Calculated properties

LaAgO3 (R-3c) / r²SCAN / plasma frequency: 2.24 eV / rms Fermi velocity: 3.93 ×10⁵ m/s / resistivity times mean free path: 42.5 ×10⁻¹⁶ Ω m² / lowest plasma frequency: 1.98 eV / highest plasma frequency: 2.36 eV / resistivity times mean free path along best axis: 39.6 ×10⁻¹⁶ Ω m²
Pd6 Rh1 V2 (C2/m, monoclinic) / r²SCAN / plasma frequency: 2.74 eV / rms Fermi velocity: 2.11 ×10⁵ m/s / resistivity times mean free path: 15.3 ×10⁻¹⁶ Ω m² / lowest plasma frequency: 2.60 eV / highest plasma frequency: 2.90 eV / resistivity times mean free path along best axis: 14.1 ×10⁻¹⁶ Ω m²
Nb1 Ru1 Ta2 (P4/mmm, tetragonal) / r²SCAN / plasma frequency: 5.45 eV / rms Fermi velocity: 6.98 ×10⁵ m/s / resistivity times mean free path: 12.3 ×10⁻¹⁶ Ω m² / lowest plasma frequency: 4.51 eV / highest plasma frequency: 5.87 eV / resistivity times mean free path along best axis: 10.7 ×10⁻¹⁶ Ω m²
Au1 Y1 Zn3 (P21/m, monoclinic) / r²SCAN / plasma frequency: 4.60 eV / rms Fermi velocity: 6.21 ×10⁵ m/s / resistivity times mean free path: 16.8 ×10⁻¹⁶ Ω m² / lowest plasma frequency: 4.31 eV / highest plasma frequency: 4.99 eV / resistivity times mean free path along best axis: 15.3 ×10⁻¹⁶ Ω m²